Computed values

At the LDA on r²SCAN+rVV10 geometries level, a free-standing HfO2 slab (parent phase: polar orthorhombic Pca21, orientation: (111), cation layers: 6) (polar axis: c, cell: 1x2 (90 Å²), adsorbates per cell: 2 each of OH⁻ (positive face) and H⁺ (negative face), dopants per cell: 2 Al on Hf sites (middle layers), O vacancies per cell: 1) (remark: not checked against measurements) shows a reaction energy for Al doping from corundum with monoclinic HfO2 as the by-product of 1.683 eV per Al.
At the one-shot HSE06 on r²SCAN+rVV10 orbitals and geometries level, a freestanding rutile-type TiO2 (P42/mnm) nanosheet with (110) faces and a thickness of 6 cation layers ((2×1) slab cell, clean, 1 Al-for-Ti and 1 F-for-O substitutions per 38 Å² surface unit cell, dopants in the surface cation plane) (remark: not checked against measurements) shows a solution energy (taking up corundum and HF and giving off rutile TiO2 and H2O) of -0.392 eV per Al.
At the r²SCAN+rVV10 level, a substrate-free ZrO2 film 6 cation layers thick, cut parallel to the (-111) plane of the monoclinic P21/c crystal (2 H2O per face per 44 Å² cell, with 2 Al substituting Zr and 1 O vacancy in the same cell, dopants in the central layers) (remark: not checked against measurements) shows a reaction energy for Al doping from corundum with monoclinic ZrO2 as the by-product of 1.537 eV per Al.